Computed values

1. WNi4 (I4/m): DFT (r2SCAN) formation energy per atom -0.06 eV per atom
2. monoclinic BiO12TbV2W2 (P2_1): r2SCAN+U formation energy per atom -2.46 eV per atom
3. WSeS (P-3m1): r2SCAN+D4 formation energy per atom -0.75 eV per atom
4. cubic Co2Ga3La3O12 (Ia-3d): DFT (r2SCAN) formation energy per atom -2.50 eV per atom
5. trigonal Fe2RuTe6 (P-31m): DFT-PBEsol formation energy per atom -0.24 eV per atom
6. monoclinic MoNO (P2_1/m): DFT (r2SCAN) formation energy per atom -0.96 eV per atom
7. rhombohedral HI2K (R-3m): r2SCANh formation energy per atom -0.83 eV per atom
8. trigonal Ga9N7O (P3m1): DFT (r2SCAN) formation energy per atom -0.59 eV per atom